Simulation summary

Crystal; Functional; Remark; Hole barrier [eV]
Ba3Ir on amorphous Al2O3; r²SCAN with HSE06 band edges; "a learned potential made the glass; doubtful"; 5.09
film of Sb3Hf on a-ZrO2; r²SCAN with HSE06 band edges; "a learned potential made the glass; doubtful"; 3.75
a-ScTaO4 on GaN; r²SCAN with hybrid band edges; a learned potential made the glass; 1.01
amorphous Lu0.6P0.4O1.9 on 4H-SiC; r²SCAN with hybrid band edges; a learned potential made the glass; 2.24
film of IrPt on a-SiO2; r²SCAN with HSE06 band edges; "a learned potential made the glass; doubtful"; 4.20
amorphous Al0.5Y0.5O0.91N0.39 on 4H-SiC; r²SCAN with hybrid band edges; a learned potential made the glass; 1.08
BePt on amorphous Al2O3; r²SCAN with HSE06 band edges; "a learned potential made the glass; doubtful"; 3.94
PtSr on amorphous ZrO2; r²SCAN with HSE06 band edges; "a learned potential made the glass; doubtful"; 4.33
Fm-3m Pt(110) on Pm-3m CsPbCl3(100), fit 4; r²SCAN+rVV10 with HSE06 band edges; this method failed a lab check: a barrier's change between two metals on one substrate; 0.231
Os on amorphous ZrO2; r²SCAN with HSE06 band edges; "a learned potential made the glass; doubtful"; 3.45
a-Ti0.6P0.4O2.2 on GaN; r²SCAN with hybrid band edges; a learned potential made the glass; 1.37
monolayer Bi2Se3 on Ti2CCl2; r²SCAN+rVV10 with HSE06 band edges; this method failed a lab check: a barrier's change between two contacts, against spectra; 1.54
a-HfMgO3 on GaN; r²SCAN with hybrid band edges; a learned potential made the glass; 1.26
film of Mg on a-Al2O3; r²SCAN with HSE06 band edges; "a learned potential made the glass; doubtful"; 4.96
amorphous P0.7Zr0.3O2.35 on 4H-SiC; r²SCAN with hybrid band edges; a learned potential made the glass; 2.17
NbRh3(110) on a PbTe(110) substrate; r²SCAN+rVV10 with HSE06 band edges; this method failed a lab check: a barrier's change between two metals on one substrate; 0.500
film of AlSi3 on a-Al2O3; r²SCAN with HSE06 band edges; "a learned potential made the glass; doubtful"; 4.56
film of Al3Pt on a-Al2O3; r²SCAN with HSE06 band edges; "a learned potential made the glass; doubtful"; 4.68
film of Au on a-SiO2; r²SCAN with HSE06 band edges; "a learned potential made the glass; doubtful"; 4.34
a-Al0.7La0.3O0.91N0.39 on GaN; r²SCAN with hybrid band edges; a learned potential made the glass; -0.162
film of Y3Pt on a-HfO2; r²SCAN with HSE06 band edges; "a learned potential made the glass; doubtful"; 4.59
film of Ca3Ir on a-HfO2; r²SCAN with HSE06 band edges; "a learned potential made the glass; doubtful"; 4.65
film of Hf on a-Al2O3; r²SCAN with HSE06 band edges; "a learned potential made the glass; doubtful"; 4.83
film of Ir3Ti on a-Al2O3; r²SCAN with HSE06 band edges; "a learned potential made the glass; doubtful"; 3.71
amorphous Si0.8Zr0.2O2 on GaN; r²SCAN with hybrid band edges; a learned potential made the glass; 2.33
amorphous Al0.5Si0.5O0.39N0.91 on 4H-SiC; r²SCAN with hybrid band edges; a learned potential made the glass; 0.710
film of PtSb on a-HfO2; r²SCAN with HSE06 band edges; "a learned potential made the glass; doubtful"; 3.11
film of Mg on a-HfO2; r²SCAN with HSE06 band edges; "a learned potential made the glass; doubtful"; 4.64
ZrN(100)/monolayer BiOCl; r²SCAN+rVV10 with HSE06 band edges; this method failed a lab check: a barrier's change between two contacts, against spectra; 4.30
film of TiZr on a-Al2O3; r²SCAN with HSE06 band edges; "a learned potential made the glass; doubtful"; 4.65
film of Sr on a-HfSiO4; r²SCAN with HSE06 band edges; "a learned potential made the glass; doubtful"; 5.15
film of Pt3Hf on a-ZrO2; r²SCAN with HSE06 band edges; "a learned potential made the glass; doubtful"; 3.27